## intermediate in the aqueous cleavage of the Si-O bond of SiH2(OSiH3)-OSiH3 (a cluster model of hydrogen silsesquioxane) by HF, 3 further explicit waters, etchant at 1 mol/L, associative path; at this point: adduct
B3LYP-D4/C-PCM results
Si-O distance (bond to the leaving group): 1.860 Å
Si-F distance (new bond): 1.745 Å
angle between the new bond and the bond to the leaving group: 178 degrees

## the third transition state in the aqueous cleavage of the Si-O bond of Si(OSiH3)(OH)2-OSiH3 (a cluster model of SiO2) by HF with H3PO4, 3 further explicit waters, etchant at 1 mol/L, its parts already together, associative path; at this point: Si-O breaks
B3LYP-D4/C-PCM results
Si-O distance (bond to the leaving group): 2.232 Å
magnitude of the imaginary frequency: 129 cm-1

## second intermediate in the aqueous cleavage of the Si-O bond of Si(OSiH3)2(OH)-OSiH3 (a cluster model of SiO2) by water (helped by H2PO4⁻), 3 further explicit waters, etchant at 1 mol/L, associative path; at this point: adduct
B3LYP-D4/C-PCM results
Si-O distance (bond to the leaving group): 1.806 Å

## second intermediate in the aqueous cleavage of the Si-O bond of Si(OH)2F-OSiH3 (a cluster model of SiO2) by water, 3 further explicit waters, in pure water, associative path; at this point: adduct
B3LYP-D4/C-PCM results
Si-O distance (bond to the leaving group): 1.667 Å